Computed values

compound  symmetry  system  theory  remark  result  experiment
Zr2PtZn  P4mm  (110) surface, 4.7 Å film  GGA-PBEsol  -  average distance from each atom to its closest neighbor 2.694 Å; geometric slab thickness excluding atomic radii 2.770 Å; minimum atomic pair distance r_min 2.602 Å  -
arsenic(III) selenide  R-3m  atomically thin sheet, 1 layer  HSE06 hybrid DFT  -  ionization potential (IP) 5.64 eV  -
SiC  P63/mmc  (10-10) surface, 4.9 Å film  GGA-PBEsol  doubtful: the gap is so narrow that the bands may be crossed or inverted  theoretical VBM–CBM gap 0.06 eV  bulk SiC (phase not stated): band gap = 3.26 eV
(110)-oriented Al2CuTi surface  P4/mmm  6.0 Å film  GGA-PBEsol  -  E_vac − EF 4.31 eV  -
α-PbO2-type GeO2  Pbcn  (100) surface, 8.6 Å film  r2SCAN meta-GGA  -  ionization potential (IP) 8.79 eV  -
ordered Mg0.5Zn0.5O  P-3m1  -  GGA-PBEsol  -  theoretical largest Eg near the Fermi energy 1.873 eV; theoretical energy gap between occupied and unoccupied states 1.873 eV  Mg0.5Zn0.5O (alloy): band gap = 4.5 eV (film)
gallium(III) antimonide  -  substitutional Se impurity at the Sb site (Se_Sb), 1 in 16  GGA-PBE  -  a-axis lattice constant 6.217 Å; doped-site bond distance d_avg, averaged over the 4 nearest neighbours 2.660 Å; per-atom volume change ΔV/V0 -0.037 %  -
(100)-oriented NiPdGe2 surface  Pmn2_1  7.0 Å film  GGA-PBEsol  -  density of states within about 0.2 eV of the Fermi energy 0.467 states/eV per atom  -